Calculated properties

InIrO4 (P2/c) by DFT-r2SCAN → states at Fermi level 0.369 per eV per atom